1. Mo4Cr [I4/m], neutral Mo vacancy, 25-atom cell, Mo-rich: PET-OMat-S (machine-learned potential) defect formation energy 2.87 eV